According to DFT (PBE), the neutral niobium vacancy (VNb) in HfZrNbN3 (I4mm) (30-atom cell, μi = μi(pure element)) (remark: doubtful: it includes the strain energy of another functional's geometry) has a ΔEf of 0.15 eV. According to DFT (LDA), the neutral yttrium vacancy (VY) in YIn3N4 (Pm-3m) (32-atom cell, μi = μi(pure element)) has a ΔEf of 9.89 eV. At the DFT (PBEsol) level, a neutral N vacancy (next to 1 Hf and 5 Ti) in Hf2Ti3N5 (I4/mmm) (50-atom cell, from the pure elements) shows a ΔEf of 2.78 eV. According to revPBE, a neutral Nb-on-V antisite in Nb2VTiN4 (P-3m1) (32-atom cell, from the pure elements) (remark: doubtful: it includes the strain energy of another functional's geometry) has a ΔEf of 0.51 eV. At the MACE-MPA-0 (machine-learned potential) level, the neutral niobium vacancy (VNb) in TaNbC2 (P-6m2) (32-atom cell, μi = μi(pure element)) shows a ΔEf of 4.44 eV. At the MACE-MPA-0 (machine-learned potential) level, the neutral platinum vacancy (VPt) in RuPtO4 (Cmmm) (24-atom cell, μi = μi(pure element)) shows a ΔEf of 2.34 eV. At the MACE-MPA-0 (machine-learned potential) level, the neutral vacancy (VSi) in beta-tin Si (32-atom cell, μi = μi(pure element)) shows a ΔEf of 0.79 eV. When Si (Fd-3m) is measured, the vacancy formation energy is 4 eV (single crystal, approximate value, deduced from VH4 complex concentration, quenching of hydrogen-doped samples). At the DFT (r2SCAN) level, a neutral oxygen interstitial (O_i) in beta-Si3N4 (N-rich limit, 28-atom supercell) (remark: doubtful: it includes the strain energy of another functional's geometry) shows a ΔEf of 1.68 eV. According to DFT (PBE), a neutral cesium-on-rubidium antisite defect (CsRb) in Cs2RbAgF6 (Fm-3m) (40-atom cell, μi = μi(pure element)) has a ΔEf of 0.21 eV. At the optB88-vdW level, the neutral iridium vacancy (VIr) in rutile-type IrO2 (O-rich limit, 24-atom supercell) shows a ΔEf of -0.16 eV. According to SevenNet-l3i5+D3(BJ) (machine-learned potential), the neutral arsenic vacancy (VAs) (site 2 of 2) in In5As2Sb3 (Cm) (30-atom cell, μi = μi(pure element)) has a ΔEf of 1.88 eV. According to DFT (PBE), the neutral nitrogen vacancy (VN) in wurtzite AlN (P63mc) (Al-rich limit, 36-atom supercell) has a ΔEf of 3.10 eV. According to DFT (PBEsol), a neutral Sc-on-Y antisite (7-fold site) in Sc4Y2O9 (R3) (60-atom cell, from the pure elements) has a ΔEf of 0.24 eV. At the SevenNet-l3i5 (machine-learned potential) level, a neutral native oxygen interstitial (O_i) in InGaZnO4 (Imma) (28-atom cell, μi = μi(pure element)) shows a ΔEf of 1.68 eV. At the LAK level, the neutral sulfur vacancy (VS) (site 1 of 4) in TaWS4 (P-3m1) (36-atom cell, μi = μi(pure element)) (remark: doubtful: it includes the strain energy of another functional's geometry) shows a ΔEf of 2.59 eV. At the PET-OMat-S (machine-learned potential) level, a neutral copper interstitial (Cu_i) in CaCN2 (R-3m) (32-atom cell, μi = μi(pure element)) shows a ΔEf of 2.91 eV. According to DFT (PBEsol), the neutral carbon vacancy (VC) in TiWCP (P-6m2) (32-atom cell, μi = μi(pure element)) (remark: doubtful: it includes the strain energy of another functional's geometry) has a ΔEf of 1.37 eV. According to SevenNet-l3i5 (machine-learned potential), a neutral Ge interstitial in Sn2SiGe3 (P3m1) (24-atom cell, from the pure elements) has a ΔEf of 2.23 eV. At the DFT (PBE) level, a neutral H interstitial in θ-TaN (P-6m2) (36-atom cell, N-rich) shows a ΔEf of 1.12 eV. At the vdW-DF-cx level, the neutral silicon vacancy (VSi) (site 1 of 3) in Sn2CSi5 (Cmm2) (32-atom cell, μi = μi(pure element)) (remark: doubtful: it includes the strain energy of another functional's geometry) shows a ΔEf of 0.56 eV. According to MACE-MPA-0 (machine-learned potential), a neutral Pt vacancy in L12 Pd3Pt (Pm-3m) (32-atom cell, Pt-rich) has a ΔEf of 1.35 eV. At the DFT (PBE) level, the neutral silicon vacancy (VSi) (next to 1 Si and 3 Sn) in SnSi2 (P3m1) (Si-rich limit, 24-atom supercell) (remark: doubtful) shows a ΔEf of 1.48 eV. According to DFT (PBEsol), a neutral O vacancy (next to 1 Nb) in Pb2ScNbO6 (Amm2) (30-atom cell, from the pure elements) has a ΔEf of 5.11 eV. At the revPBE level, a neutral N vacancy in MgGeN2 (R-3m) (28-atom cell, from the pure elements) (remark: doubtful: it includes the strain energy of another functional's geometry) shows a ΔEf of 2.98 eV.